Task: estimate the r2SCAN meta-GGA result for Nb2V3As2 (space group C2/m).
Answer: arsenic 4p occupation number per atom 3.7 and normalized first moment of the occupied As 4p projected density of states about EF -4.91 eV

Q: What does r2SCAN meta-GGA give for AlCoY4 (space group C2/c)?
A: The yttrium 4d occupation number per atom is 2.1, the normalized first moment of the occupied Y 4d projected density of states about EF is -1.42 eV, the cobalt 3d occupation number per atom is 7.9, the normalized first moment of the occupied Co 3d projected density of states about EF is -1.88 eV, the aluminum 3p occupation number per atom is 2.5 and the normalized first moment of the occupied Al 3p projected density of states about EF is -1.53 eV.

Task: estimate the r2SCAN meta-GGA result for Hf4MoS (space group C2/m).
Answer: hafnium 5d occupation number per atom 3.0, normalized first moment of the occupied Hf 5d projected density of states about EF -2.01 eV, molybdenum 4d occupation number per atom 5.5, normalized first moment of the occupied Mo 4d projected density of states about EF -1.70 eV, sulfur 3p occupation number per atom 4.4 and normalized first moment of the occupied S 3p projected density of states about EF -6.15 eV

Q: What does r2SCAN+rVV10 give for C20H24N2O10 (space group P-1)?
A: The nitrogen 2p occupation number per atom is 3.7 and the occupied N 2p band center relative to the valence band maximum is -7.38 eV.

Q: What does r2SCAN+rVV10 give for Cs4GeP4S12 (space group C2/c)?
A: The cesium 5p occupation number per atom is 6.0, the occupied Cs 5p band center relative to the valence band maximum is -7.10 eV, the germanium 4s occupation number per atom is 1.2, the occupied Ge 4s band center relative to the valence band maximum is -10.28 eV, the germanium 4p occupation number per atom is 2.2 and the phosphorus 3p occupation number per atom is 2.9.

Q: What does r2SCAN meta-GGA give for CuRhNi3 (space group P21/m)?
A: The nickel 3d occupation number per atom is 8.8, the normalized first moment of the occupied Ni 3d projected density of states about EF is -2.08 eV, the rhodium 4d occupation number per atom is 8.3, the normalized first moment of the occupied Rh 4d projected density of states about EF is -3.22 eV, the copper 3d occupation number per atom is 9.7 and the normalized first moment of the occupied Cu 3d projected density of states about EF is -2.92 eV.

Task: estimate the r2SCAN meta-GGA result for Ru2GaAs (space group P4/mmm).
Answer: arsenic 4s occupation number per atom 1.5, normalized first moment of the occupied As 4s projected density of states about EF -12.37 eV, arsenic 4p occupation number per atom 3.1 and normalized first moment of the occupied As 4p projected density of states about EF -5.61 eV

Task: estimate the r2SCAN meta-GGA result for Ni9MoGe2 (space group P4/mmm).
Answer: germanium 4p occupation number per atom 3.1 and normalized first moment of the occupied Ge 4p projected density of states about EF -5.14 eV

Task: estimate the r2SCAN meta-GGA result for NpCe4S10 (space group I4/m).
Answer: cerium 5d occupation number per atom 2.0, cerium 4f occupation number per atom 1.1, occupied Ce 4f band center relative to the valence band maximum -0.73 eV, neptunium 6d occupation number per atom 2.2, neptunium 5f occupation number per atom 4.0 and occupied Np 5f band center relative to the valence band maximum -0.39 eV

Task: estimate the r2SCAN meta-GGA result for AuPtRb2O4 (space group Amm2).
Answer: rubidium 4p occupation number per atom 6.0, occupied Rb 4p band center relative to the valence band maximum -10.40 eV, platinum 5d occupation number per atom 8.0, occupied Pt 5d band center relative to the valence band maximum -2.72 eV, gold 5d occupation number per atom 8.7 and occupied Au 5d band center relative to the valence band maximum -4.74 eV

Task: estimate the r2SCAN meta-GGA result for Ga3Pd2NiMg3 (space group P-62m).
Answer: gallium 4p occupation number per atom 2.6 and normalized first moment of the occupied Ga 4p projected density of states about EF -3.24 eV

Task: estimate the r2SCAN+U result for Tl2NpI2Cl4 (space group I4/mmm).
Answer: thallium 6s occupation number per atom 2.0, occupied Tl 6s band center relative to the valence band maximum -3.94 eV, thallium 6p occupation number per atom 0.6, neptunium 6d occupation number per atom 2.2, neptunium 5f occupation number per atom 3.8 and occupied Np 5f band center relative to the valence band maximum -1.05 eV

Task: estimate the r2SCAN+rVV10 result for KHC5O4S2 (space group P21/c).
Answer: oxygen 2p occupation number per atom 4.6, occupied O 2p band center relative to the valence band maximum -5.09 eV, sulfur 3p occupation number per atom 3.7 and occupied S 3p band center relative to the valence band maximum -4.79 eV

Task: estimate the r2SCAN meta-GGA result for IrLa4Si (space group P21/m).
Answer: lanthanum 5d occupation number per atom 2.2, normalized first moment of the occupied La 5d projected density of states about EF -1.78 eV, lanthanum 4f occupation number per atom 0.2, normalized first moment of the occupied La 4f projected density of states about EF -1.69 eV, iridium 5d occupation number per atom 7.9 and normalized first moment of the occupied Ir 5d projected density of states about EF -2.81 eV

Task: estimate the r2SCAN meta-GGA result for CuBiCaS3 (space group P21/m).
Answer: bismuth 6s occupation number per atom 2.0, occupied Bi 6s band center relative to the valence band maximum -10.81 eV, bismuth 6p occupation number per atom 2.1, copper 3d occupation number per atom 9.8, occupied Cu 3d band center relative to the valence band maximum -2.06 eV and sulfur 3p occupation number per atom 5.0

Task: estimate the r2SCAN meta-GGA result for Zr2ON2 (space group P1).
Answer: zirconium 4d occupation number per atom 1.9, occupied Zr 4d band center relative to the valence band maximum -3.17 eV, oxygen 2p occupation number per atom 4.9, occupied O 2p band center relative to the valence band maximum -3.90 eV, nitrogen 2p occupation number per atom 4.2 and occupied N 2p band center relative to the valence band maximum -2.07 eV

Task: estimate the r2SCAN meta-GGA result for K2Te2O5 (space group P21/c).
Answer: potassium 3p occupation number per atom 6.0, occupied K 3p band center relative to the valence band maximum -11.72 eV, tellurium 5s occupation number per atom 1.3, occupied Te 5s band center relative to the valence band maximum -8.05 eV, tellurium 5p occupation number per atom 2.0 and occupied Te 5p band center relative to the valence band maximum -3.94 eV

Task: estimate the r2SCAN meta-GGA result for ZnAuCa2N (space group P21/m).
Answer: gold 5d occupation number per atom 9.8, normalized first moment of the occupied Au 5d projected density of states about EF -4.67 eV, zinc 3d occupation number per atom 10, normalized first moment of the occupied Zn 3d projected density of states about EF -7.47 eV, nitrogen 2p occupation number per atom 4.9 and normalized first moment of the occupied N 2p projected density of states about EF -2.46 eV

Task: estimate the r2SCAN+rVV10 result for C30H22N2O2S4 (space group P-1).
Answer: carbon 2p occupation number per atom 2.7, occupied C 2p band center relative to the valence band maximum -5.59 eV, hydrogen 1s occupation number per atom 0.7, occupied H 1s band center relative to the valence band maximum -6.03 eV, oxygen 2p occupation number per atom 4.6 and occupied O 2p band center relative to the valence band maximum -4.66 eV

Task: estimate the r2SCAN meta-GGA result for La8Si5ON14 (space group P-1).
Answer: oxygen 2p occupation number per atom 4.9, occupied O 2p band center relative to the valence band maximum -3.87 eV, nitrogen 2p occupation number per atom 4.2 and occupied N 2p band center relative to the valence band maximum -2.17 eV

Q: What does r2SCAN meta-GGA give for Pt3MnCa2Ge4 (space group P-4m2)?
A: The manganese 3d occupation number per atom is 5.6, the normalized first moment of the occupied Mn 3d projected density of states about EF is -3.06 eV, the platinum 5d occupation number per atom is 9.0, the normalized first moment of the occupied Pt 5d projected density of states about EF is -3.94 eV, the germanium 4s occupation number per atom is 1.5 and the normalized first moment of the occupied Ge 4s projected density of states about EF is -9.06 eV.

Q: What does r2SCAN meta-GGA give for Zr2GaP (space group Cmcm)?
A: The phosphorus 3p occupation number per atom is 3.8 and the normalized first moment of the occupied P 3p projected density of states about EF is -4.04 eV.

Q: What does r2SCAN meta-GGA give for AlZnON (space group Pmc21)?
A: The nitrogen 2p occupation number per atom is 4.8 and the occupied N 2p band center relative to the valence band maximum is -2.97 eV.

Q: What does r2SCAN meta-GGA give for InAu2Sc (space group P4/mmm)?
A: The indium 5p occupation number per atom is 2.3 and the normalized first moment of the occupied In 5p projected density of states about EF is -3.67 eV.